First-principles data

compound & symmetry & functional & result \\
\hline
Ba$_{3}$Pd$_{2}$In & No. 14 & r2SCAN meta-GGA & resistivity times mean free path along worst axis 65.8 ×10⁻¹⁶ Ω m² \\
ordered Mn$_{2}$NiGe$_{0.5}$Si$_{0.5}$ & No. 115 & r2SCAN meta-GGA & resistivity times mean free path along worst axis 22.4 ×10⁻¹⁶ Ω m²; spin polarisation of current 27 % \\
KCuCoSe$_{3}$ & No. 11 & r2SCAN meta-GGA & resistivity times mean free path along worst axis 455 ×10⁻¹⁶ Ω m² \\
Ti4FeRh3 & P4/mmm & r2SCAN meta-GGA & resistivity times mean free path along worst axis 13.8 ×10⁻¹⁶ Ω m²; spin polarisation of current 25 % \\
Ti$_{5}$Ir$_{6}$Zn & No. 71 & r2SCAN meta-GGA & resistivity times mean free path along worst axis 27.6 ×10⁻¹⁶ Ω m² \\
Ca$_{2}$Au$_{5}$Zn$_{12}$ & No. 166 & r2SCAN meta-GGA & resistivity times mean free path along worst axis 18.7 ×10⁻¹⁶ Ω m² \\
Mo$_{6}$Fe$_{3}$NiN$_{2}$ & No. 4 & r2SCAN meta-GGA & resistivity times mean free path along worst axis 41.7 ×10⁻¹⁶ Ω m²; spin polarisation of current 25 % \\
La$_{2}$YGe$_{2}$ & No. 12 & r2SCAN meta-GGA & resistivity times mean free path along worst axis 191 ×10⁻¹⁶ Ω m² \\
Pt$_{4}$CuZn$_{5}$ & No. 123 & r2SCAN meta-GGA & resistivity times mean free path along worst axis 12.8 ×10⁻¹⁶ Ω m² \\
Pt2B & P63/mmc & r2SCAN meta-GGA & resistivity times mean free path along worst axis 10.2 ×10⁻¹⁶ Ω m² \\
Ti$_{6}$SiC$_{4}$ & No. 63 & r2SCAN meta-GGA & resistivity times mean free path along worst axis 34.9 ×10⁻¹⁶ Ω m² \\
Ca$_{2}$YZn$_{4}$Ge$_{4}$ & No. 71 & r2SCAN meta-GGA & resistivity times mean free path along worst axis 54.7 ×10⁻¹⁶ Ω m² \\
Ag$_{8}$Zn$_{2}$Ga & No. 12 & r2SCAN meta-GGA & resistivity times mean free path along worst axis 12.3 ×10⁻¹⁶ Ω m² \\
Mg$_{4}$In$_{3}$Bi$_{4}$ & No. 71 & r²SCAN+rVV10 & resistivity times mean free path along worst axis 42.9 ×10⁻¹⁶ Ω m² \\
Y$_{3}$Pt$_{2}$Si$_{4}$ & No. 12 & r2SCAN meta-GGA & resistivity times mean free path along worst axis 35.8 ×10⁻¹⁶ Ω m² \\
Ni$_{3}$IrSb$_{8}$ & No. 10 & r2SCAN meta-GGA & resistivity times mean free path along worst axis 37.5 ×10⁻¹⁶ Ω m² \\
NpMoC2 & Pnma & r2SCAN meta-GGA & resistivity times mean free path along worst axis 44.0 ×10⁻¹⁶ Ω m² \\
Sc6InAl & P4/mmm & r2SCAN meta-GGA & resistivity times mean free path along worst axis 23.9 ×10⁻¹⁶ Ω m²; spin polarisation of current 23 % \\
La2Mg16Sn & R3m & r2SCAN meta-GGA & resistivity times mean free path along worst axis 34.3 ×10⁻¹⁶ Ω m² \\
Pd$_{9}$CuIn$_{2}$ & No. 123 & r2SCAN meta-GGA & resistivity times mean free path along worst axis 14.9 ×10⁻¹⁶ Ω m² \\
Ca2Pd2In3 & C2/m & r2SCAN meta-GGA & resistivity times mean free path along worst axis 27.1 ×10⁻¹⁶ Ω m² \\
CsYbS$_{2}$ & No. 166 & r²SCAN+rVV10 & resistivity times mean free path along worst axis 995 ×10⁻¹⁶ Ω m² \\
Pd$_{2}$Si & No. 166 & r2SCAN meta-GGA & resistivity times mean free path along worst axis 14.5 ×10⁻¹⁶ Ω m² \\
La$_{4}$AgC & No. 15 & r2SCAN meta-GGA & resistivity times mean free path along worst axis 32.8 ×10⁻¹⁶ Ω m² \\